Calculated properties

Formula; Symmetry; Functional; Result; experiment
MgWO₄ (magnesium tungstate); No. 5; PBE; "density 2.76 g/cm3; formation energy with respect to competing phases 23 meV atom⁻¹; cohesive energy Ec 6.15 eV atom⁻¹"; MgWO4 (P2/c): density = 6.89 g/cm³
CoRb₃O₃I; No. 176; r2SCAN+U+rVV10; "density 4.06 g/cm3; formation energy with respect to competing phases 20 meV atom⁻¹"; -